DFT results

La2ZnTi2O8 in P-4m2 by DFT-r2SCAN → hole mass (in the ab plane) 1.5 m_e